DFT results

Crystal  Space group  Case  experiment  Method  net magnetic moment μ [μB/atom]
WReTe4  #187  -  -  DFT (r2SCAN)  0.2
CoFe  #38  -  CoFe (CsCl type (B2), Pm-3m): saturation moment per atom 2.35 μB (atomically ordered)  DFT (r2SCAN)  2.3
Fe3PtCo  #99  -  -  DFT-PBE  2.0
Zr2FePt3  #166  under +1.8% shear between [0001] and [1-100]  -  DFT-PBEsol  0.3
spinel LiV2O4  -  -4.5% [001] uniaxial strain  -  SCAN  0.4
ScLuTi2O6  #164  -  -  DFT-PBE  0.1
SnV2S6  -  two-dimensional (2D) nanosheet, same cell size and shape as SnPt2S6  -  DFT-PBEsol  0.1
BiMnS3  #12  +1.5% (010) biaxial strain  -  DFT (LDA)  0.0